DFT results

Formula & Space group & System & Theory & Remark & Result \\
\hline
H interstitial near Si$_{3}$N$_{4}$ on both polar faces of Al$_{0.25}$Ga$_{0.75}$N & - & 1.7 Å into the amorphous Si3N4 from interface 1, the metal face, (0001), of Al0.25Ga0.75N against Si3N4, bonded to 1 N at charge +1, bonded to 1 Ga at charge -1, Fermi level at the VBM of Al0.25Ga0.75N, against H2 molecules & HISS & one site in one model; the H stays a proton, with its electrons on the stack's own atoms; not checked against measurements & formation energy (charge 0) 0.72 eV \\
gas-phase reaction TiF4 + H2O → TiF3(OH) + HF & - & - & PBE0-D3(BJ) & - & magnitude of the transition state's imaginary frequency 616 cm-1; O-H distance in the transition state (breaking bond) 1.242 Å; Ti-F distance in the transition state (breaking bond) 2.096 Å; F-H distance in the transition state (forming bond) 1.105 Å; Ti-O distance in the transition state (forming bond) 1.946 Å \\
Ag in place of one Sc atom 4.9 Å below the Al/Sc-terminated Al3Sc(111) surface & - & - & RPBE on rescaled rev-vdW-DF2 geometries & the same calculation in rev-vdW-DF2 missed its lab check on pure metals & substitution energy (Ag taken from solid Ag, Sc returned to solid Sc) 2.54 eV \\
a-InGaZnO$_{4}$ cooled at a rate of 270 × 10¹² K/s & - & nearest metal to an H on metal at interstitial H (charge -1) & LAK on r2SCAN geometries & such values missed their lab check, which had only other elements; a learned potential made the glass; some sites include a lasting rearrangement of the glass; most sites probably have a lower form & size of the quadrupole coupling C_Q of ¹¹⁵In (mean over 6 sites where that is In) 315 MHz; size of the quadrupole coupling C_Q of ¹¹⁵In (lowest of 6 sites where that is In) 160 MHz; size of the quadrupole coupling C_Q of ¹¹⁵In (highest of 6 sites where that is In) 480 MHz; scatter (1σ) of the size of the quadrupole coupling C_Q of ¹¹⁵In (over 6 sites where that is In) 109 MHz \\
bare TiN(100) & - & reaction Ru(tmm)(CO)3 → Ru(tmm)(CO)2* + CO* (Ru(tmm)(CO)3 = tricarbonyl(trimethylenemethane)ruthenium) at a full inhibitor layer of ethanethiol (bound by EtSH → C2H5S* + ½ H2; 5.0 per nm²), 1.78 nm² cell & r2SCAN+rVV10 & not checked against measurements & reaction energy (from the separated reactants to the adsorbed products) 1.02 eV \\
adsorbed W(CO)$_{6}$ on bare Ta(110) & - & coverage 0.81 per nm², intact & r2SCAN+rVV10 & at best metastable, as a reacted form is lower in r2SCAN+rVV10 & shortest bond from adsorbate W to surface Ta 2.80 Å; shortest bond from adsorbate C to surface Ta 2.08 Å; shortest bond from adsorbate O to surface Ta 2.18 Å; largest change in W-C bond length on adsorption 0.338 Å; largest change in C-O bond length on adsorption 0.255 Å \\
α-AlF3 & R-3c & H on F's site & DD-RSH-CAM & the host's gap may be too wide & transition level above valence band (+2/0) 7.73 eV; transition level below conduction band (+2/0) 7.78 eV \\
α-cristobalite SiO$_{2}$(101) slab with single (Q3) silanols at a coverage of 4.9 nm⁻² & - & N atom (in a molecule with no bond to the surface; bonded to 2 C and Si; accepting an H bond from O) of intact adsorbed trimethyl(pyrrolidino)silane, coverage 0.61 per nm² & r2SCAN on r2SCAN+rVV10 geometries & - & Bader charge of N (ground state) -1.46 e; Bader charge of N (with the core hole, counting its charge) -1.30 e; adsorbate's gain of Bader electrons with the core hole (which overstates the charge transfer) 0.11 \\
gas-phase reaction SeMeI → SeMe + I & - & - & a collision-limit estimate on CCSD(T)//PBE0-D3(BJ) & not checked against measurements; spin-orbit coupling is treated only roughly & log10 of an upper bound on the high-pressure rate constant in s⁻¹ (200 °C) -3.2; log10 of an upper bound on the high-pressure rate constant in s⁻¹ (300 °C) 0.1; log10 of an upper bound on the high-pressure rate constant in s⁻¹ (400 °C) 2.4 \\
zinc-blende indium monoarsenide & - & O replacing As & r2SCAN+rVV10 with HSE06 band edges + a hydrogenic model with r2SCAN's band mass & spin-orbit coupling matters here, and is left out; this method missed its lab check & transition level above valence band (+1/0) 0.42 eV; transition level below conduction band (+1/0) 0.00 eV \\
freestanding (001)-oriented ZrO$_{2}$ thin film 6 cation layers thick, cut from the ferroelectric orthorhombic Pca2_1 phase & - & polar axis c, 1×2 cell, with 2 × (OH⁻ added on the positive face and H⁺ added on the negative face), doped with 1 Si for Zr per 53 Å² cell, dopants in the middle layers & LDA on r2SCAN+rVV10 geometries & not checked against measurements; sensitive to the arrangement of H; its sign can depend on which middle layer the dopants took & change on doping in the vacuum-level step (polarization's positive face minus polarization's negative face) 0.88 eV \\
Si2N2O & Cmc21 & vacancy of N, charge 0, spin 1/2, about C1 symmetry & PBEsol on HSE06 geometries & a lower, rearranged state exists; the state is in doubt & net spin on all the N atoms 0.20 electrons; net spin on all the O atoms 0.10 electrons; net spin on all the Si atoms 0.70 electrons \\
amorphous SiCN:H dielectric whose H atomic fraction is 39% (represented by Si$_{36}$N$_{22}$C$_{28}$H$_{54}$) & - & one Ar atom, at one cell's lowest site, centred 2.23 Å from the nearest atom of the undisturbed glass, closest contact Ar to H 2.72 Å & PBE0-D3(BJ) on r2SCAN+rVV10 geometries & not checked against measurements; the glass is a bond-switching model & solution energy (from the free gas, negative if bound) -0.12 eV \\
clean MgO(100) with adsorbed BCl$_{3}$ & - & coverage 0.71 per nm², intact & r2SCAN+rVV10 & a bond of the surface opens & shortest bond from adsorbate Cl to surface Mg 2.49 Å; shortest bond from adsorbate B to surface O 1.42 Å; largest change in B-Cl bond length on adsorption 0.183 Å \\
interstitial C at the tetragonal WSi$_{2}$(110)/Si-terminated 3C-SiC(111) coincidence interface & - & one solute atom per 0.71 nm², matched at 4:9 surface cells, rotated by 0.2°, SiC strained by -1.7% and -2.5% & RPBE & the same calculation in r2SCAN missed its lab check; an idealized interface, with no sites tried inside the SiC; includes a transfer of charge that parted faces wouldn't have & Rice-Wang change in the work of separation per solute atom (negative if embrittling) (solute on the SiC fracture surface) -0.22 eV \\
rutile SnO2 & P42/mnm & C on O's site, charge +4, C relaxed off the site, like an interstitial beside a vacancy, no free-carrier scattering, 1e20 defects/cm³, 300 K, relaxation-time approximation & r2SCAN + T-matrix and Boltzmann transport & this method missed its lab check on dopants that give free carriers; the defect's scattering is probably a little low & phonon frequency (below which 50% of the heat is carried) 2.7 THz; phonon mean free path (below which 50% of the heat is carried) 20 nm \\